Calculated properties

1. AgCo3CuAl3 (P4mm): HSE06 electronic DOS in a window of about ±0.2 eV centered on the Fermi energy 0.188 states/eV per atom, DOS spin polarization near EF 26.23 %, largest single-site spin moment (m_max) 2.304 Bohr magnetons
2. Ti5Ni3 (P4/mmm), +2.4% biaxial strain in (001), no Poisson relaxation: r2SCAN electronic DOS in a window of about ±0.2 eV centered on the Fermi energy 1.013 states/eV per atom, strain energy per atom 14.92 meV/atom, average in-plane normal stress (+ tensile, − compressive) 7.308 GPa
3. Pd2Al3 (P63/mmc), external pressure of 6 GPa: LAK electronic DOS in a window of about ±0.2 eV centered on the Fermi energy 0.363 states/eV per atom
4. Mg5Zn (Amm2), biaxially strained by +1% in the (100) plane: r2SCAN electronic DOS in a window of about ±0.2 eV centered on the Fermi energy 0.319 states/eV per atom, strain energy per atom 1.349 meV/atom, average in-plane normal stress (+ tensile, − compressive) 0.989 GPa
5. Fe2WCSn (P4/mmm), biaxially strained by +1% in the (001) plane: mBEEF electronic DOS in a window of about ±0.2 eV centered on the Fermi energy 0.561 states/eV per atom, DOS spin polarization near EF -63.80 %, largest single-site spin moment (m_max) 2.199 Bohr magnetons
6. RuPt2NiAl4 (Cmmm): r2SCAN electronic DOS in a window of about ±0.2 eV centered on the Fermi energy 0.317 states/eV per atom
7. Nb6AlSnC2 (Fm-3m): optB88-vdW electronic DOS in a window of about ±0.2 eV centered on the Fermi energy 1.499 states/eV per atom
8. HgCrF6 (R-3): AM05 electronic DOS in a window of about ±0.2 eV centered on the Fermi energy 0.802 states/eV per atom, DOS spin polarization near EF 100 %, largest single-site spin moment (m_max) 1.858 Bohr magnetons
9. HfTa4C3N (Cm): r2SCAN electronic DOS in a window of about ±0.2 eV centered on the Fermi energy 0.412 states/eV per atom
10. CoIrNi2Cu2 (C2/m): PBEsol+SOC electronic DOS in a window of about ±0.2 eV centered on the Fermi energy 1.207 states/eV per atom, largest single-site spin moment (m_max) 1.663 Bohr magnetons, maximum absolute site-resolved orbital moment m_orb 0.094 Bohr magnetons
11. ScAlSi2 (P-3m1): LDA (VWN) electronic DOS in a window of about ±0.2 eV centered on the Fermi energy 0.272 states/eV per atom
12. Ta5CN4 (R-3m), external pressure of 3 GPa: PBEsol electronic DOS in a window of about ±0.2 eV centered on the Fermi energy 0.370 states/eV per atom
13. NbPdNO (P4/nmm): LDA (VWN) electronic DOS in a window of about ±0.2 eV centered on the Fermi energy 0.556 states/eV per atom
14. CsTiI3 (P63/mmc), biaxially strained by -1% in the (10-10) plane: PBEsol electronic DOS in a window of about ±0.2 eV centered on the Fermi energy 0.716 states/eV per atom, DOS spin polarization near EF 81.51 %, largest single-site spin moment (m_max) 1.040 Bohr magnetons, strain energy per atom 0.643 meV/atom, average in-plane normal stress (+ tensile, − compressive) -0.346 GPa
15. Sc2Mn2Ga2C (C2/m), external pressure of 5 GPa: PBEsol electronic DOS in a window of about ±0.2 eV centered on the Fermi energy 0.571 states/eV per atom
16. Mg2Pt4B (Cmmm): MS-PBEl electronic DOS in a window of about ±0.2 eV centered on the Fermi energy 0.301 states/eV per atom
17. IrPtAg2Al4 (P4mm), -1.5% axial strain in the [100] direction: r2SCAN electronic DOS in a window of about ±0.2 eV centered on the Fermi energy 0.265 states/eV per atom, strain energy per atom 1.715 meV/atom, uniaxial stress (+ tensile, − compressive) -2.385 GPa
18. Ni2FeCo (I-4m2): HSE03 electronic DOS in a window of about ±0.2 eV centered on the Fermi energy 0.351 states/eV per atom, DOS spin polarization near EF -39.70 %, largest single-site spin moment (m_max) 3.273 Bohr magnetons
19. Ta3Ti2W3 (Immm), +0.8% axial strain in the [001] direction: OFR2 electronic DOS in a window of about ±0.2 eV centered on the Fermi energy 1.043 states/eV per atom
20. Ti3Mo5 (P4/mmm): mBEEF electronic DOS in a window of about ±0.2 eV centered on the Fermi energy 1.052 states/eV per atom
21. MoRh6Sn (P4/mmm), +2% biaxial strain in (001), no Poisson relaxation: MGGAC electronic DOS in a window of about ±0.2 eV centered on the Fermi energy 0.627 states/eV per atom
22. Ru3CoNiAl5 (P4mm), at 8 GPa: HSE06 electronic DOS in a window of about ±0.2 eV centered on the Fermi energy 0.306 states/eV per atom
23. YRh2B2C (I4/mmm), external pressure of 20 GPa: HSE12 electronic DOS in a window of about ±0.2 eV centered on the Fermi energy 0.190 states/eV per atom
24. Hf2SnO (Fdd2): vdW-DF2 electronic DOS in a window of about ±0.2 eV centered on the Fermi energy 0.292 states/eV per atom
25. CrMoIr2 (P2/m), on the lattice of CrFeIr2: r2SCAN electronic DOS in a window of about ±0.2 eV centered on the Fermi energy 0.670 states/eV per atom
26. Sc2InN (R-3m): LDA electronic DOS in a window of about ±0.2 eV centered on the Fermi energy 0.540 states/eV per atom, average electron speed at the Fermi level 4.323 10⁵ m/s
27. PtTa2Te6 (C2/m), external pressure of 2 GPa: rev-vdW-DF2 electronic DOS in a window of about ±0.2 eV centered on the Fermi energy 0.401 states/eV per atom
28. CsMg2Cu2As3 (Pmmm), external pressure of 1.5 GPa: AM05 electronic DOS in a window of about ±0.2 eV centered on the Fermi energy 0.467 states/eV per atom
29. Sc3PBi2 (P-3m1): r2SCAN electronic DOS in a window of about ±0.2 eV centered on the Fermi energy 0.251 states/eV per atom
30. NCl (Fm-3m): LDA electronic DOS in a window of about ±0.2 eV centered on the Fermi energy 0.554 states/eV per atom, average electron speed at the Fermi level 11.55 10⁵ m/s
31. ScHf2NbC4 (P2/m): AM05 electronic DOS in a window of about ±0.2 eV centered on the Fermi energy 0.165 states/eV per atom
32. LaZn2GaAl (Imm2): PBEsol electronic DOS in a window of about ±0.2 eV centered on the Fermi energy 0.291 states/eV per atom